Fe2Ni8Sn in C2/m by DFT-r2SCAN -> theoretical electronic band gap E_g with SOC included 0.00 eV
YRhGe3 in P2/m by DFT-r2SCAN -> color coordinate L* 73, CIE 1976 a* coordinate 0.00, b* value -1, colour coordinate C* (CIELAB) 1